Computed values

Ti3Au (Cmcm), on the lattice of Ti3Rh; DFT-r2SCAN; DOS near EF (about ±0.2 eV): 1.013 states/eV per atom
Sc6Al2CN (Fm-3m), +1.2% uniaxial strain along [111]; WC; DOS near EF (about ±0.2 eV): 0.341 states/eV per atom